Task: estimate the DFT-r2SCAN result for MgHf$_{2}$Co$_{3}$ (P4/mmm).
Answer: logarithmic volume derivative of the magnetic moment 1.24 and bulk modulus (K) 112 GPa

Q: What does r2SCAN+U give for BaTbMn$_{2}$O$_{6}$ (Cmmm) (remark: 4f moments left out)?
A: The logarithmic volume derivative of the magnetic moment is 0.50 and the bulk modulus (K) is 176 GPa.

Task: estimate the DFT-r2SCAN result for V$_{5}$Ge$_{3}$ (P6$_{3}$/mcm).
Answer: logarithmic volume derivative of the magnetic moment 3.88 and bulk modulus (K) 122 GPa

Q: What does DFT-r2SCAN give for V3Mn4Ga (Pmmm)?
A: The logarithmic volume derivative of the magnetic moment is 1.35 and the bulk modulus (K) is 93.6 GPa.

Q: What does DFT-r2SCAN give for ordered Hf$_{0.75}$Zr$_{0.25}$Co (R$\bar{3}$m)?
A: The logarithmic volume derivative of the magnetic moment is 1.61 and the bulk modulus (K) is 146 GPa.

Q: What does DFT-r2SCAN give for Co$_{2}$MoGa (P4/mmm)?
A: The logarithmic volume derivative of the magnetic moment is 3.09 and the bulk modulus (K) is 167 GPa.

Q: What does r2SCAN+U give for Ca2MnRuO6 (P21/c)?
A: The logarithmic volume derivative of the magnetic moment is 1.27 and the bulk modulus (K) is 145 GPa.

Q: What does DFT-r2SCAN give for TaCoAu (I4mm)?
A: The logarithmic volume derivative of the magnetic moment is 1.74 and the bulk modulus (K) is 212 GPa.

Q: What does DFT-r2SCAN give for Hf$_{2}$CrAl$_{3}$ (P6$_{3}$/mmc)?
A: The logarithmic volume derivative of the magnetic moment is 0.87 and the bulk modulus (K) is 123 GPa.

Q: What does DFT-r2SCAN give for Sc$_{3}$GaAl (Cmcm)?
A: The logarithmic volume derivative of the magnetic moment is 0.25 and the bulk modulus (K) is 75.0 GPa.

Q: What does DFT-r2SCAN give for CeCuSb$_{2}$ (P4/nmm)?
A: The logarithmic volume derivative of the magnetic moment is 0.89 and the bulk modulus (K) is 65.3 GPa.

Q: What does DFT-r2SCAN give for TiCoRhAl (F$\bar{4}$3m)?
A: The logarithmic volume derivative of the magnetic moment is 1.35 and the bulk modulus (K) is 191 GPa.

Q: What does DFT-r2SCAN give for Mn$_{2}$Co$_{3}$Ga (Cmmm)?
A: The logarithmic volume derivative of the magnetic moment is 0.78 and the bulk modulus (K) is 164 GPa.

Task: estimate the DFT-r2SCAN result for LaPd$_{4}$Bi (F$\bar{4}$3m).
Answer: logarithmic volume derivative of the magnetic moment 4.43 and bulk modulus (K) 118 GPa

Task: estimate the DFT-r2SCAN result for EuGe (Cmcm).
Answer: logarithmic volume derivative of the magnetic moment 0.00 and bulk modulus (K) 50.4 GPa

Task: estimate the DFT-r2SCAN result for SrRu3O9 (P21/m).
Answer: logarithmic volume derivative of the magnetic moment 0.29 and bulk modulus (K) 127 GPa

Task: estimate the DFT-r2SCAN result for CeCoAl4 (Pmma).
Answer: logarithmic volume derivative of the magnetic moment 0.15 and bulk modulus (K) 87.4 GPa

Task: estimate the DFT-r2SCAN result for ZrNi$_{8}$ (I4/mmm).
Answer: logarithmic volume derivative of the magnetic moment 1.79 and bulk modulus (K) 197 GPa

Task: estimate the DFT-r2SCAN result for MnNi2Rh5 (I4/mmm).
Answer: logarithmic volume derivative of the magnetic moment 1.39 and bulk modulus (K) 224 GPa

Task: estimate the DFT-r2SCAN result for La2MnPt3Ga4 (P-4m2).
Answer: logarithmic volume derivative of the magnetic moment 0.53 and bulk modulus (K) 113 GPa

Task: estimate the DFT-r2SCAN result for PuNi3-type YNi$_{3}$.
Answer: logarithmic volume derivative of the magnetic moment 2.13 and bulk modulus (K) 144 GPa

Task: estimate the DFT-r2SCAN result for V$_{5}$Mo (Cmmm).
Answer: logarithmic volume derivative of the magnetic moment 18.7 and bulk modulus (K) 168 GPa

Q: What does r2SCAN+U give for BaSr$_{7}$MnTi$_{7}$O$_{24}$ (R3m)?
A: The logarithmic volume derivative of the magnetic moment is 0.43 and the bulk modulus (K) is 174 GPa.

Q: What does DFT-r2SCAN give for La$_{2}$NiScS$_{5}$ (Cmc2$_{1}$)?
A: The logarithmic volume derivative of the magnetic moment is 0.57 and the bulk modulus (K) is 81.9 GPa.

Task: estimate the DFT-r2SCAN result for ScNb$_{2}$Ga$_{2}$ (P4/mbm).
Answer: logarithmic volume derivative of the magnetic moment 1.51 and bulk modulus (K) 139 GPa

Task: estimate the DFT-r2SCAN result for NiPd6Ga2 (Fmmm).
Answer: logarithmic volume derivative of the magnetic moment 1.65 and bulk modulus (K) 169 GPa

Task: estimate the DFT-r2SCAN result for TiMn$_{3}$Ga$_{2}$C$_{2}$ (P3m1).
Answer: logarithmic volume derivative of the magnetic moment 0.81 and bulk modulus (K) 159 GPa

Q: What does DFT-r2SCAN give for Y$_{4}$Co$_{4}$Al (C2/m)?
A: The logarithmic volume derivative of the magnetic moment is 1.93 and the bulk modulus (K) is 74.5 GPa.

Task: estimate the DFT-r2SCAN result for HfCoIrGa (F$\bar{4}$3m).
Answer: logarithmic volume derivative of the magnetic moment 1.09 and bulk modulus (K) 197 GPa

Q: What does DFT-r2SCAN give for Nb$_{3}$V$_{4}$Sn$_{2}$ (P$\bar{3}$m1)?
A: The logarithmic volume derivative of the magnetic moment is 1.98 and the bulk modulus (K) is 144 GPa.

Q: What does DFT-r2SCAN give for Ni5CuZn3 (P-62m)?
A: The logarithmic volume derivative of the magnetic moment is 3.73 and the bulk modulus (K) is 173 GPa.

Q: What does DFT-r2SCAN give for PrFeSi$_{2}$ (Cmcm) (remark: 4f moments left out)?
A: The logarithmic volume derivative of the magnetic moment is 1.36 and the bulk modulus (K) is 101 GPa.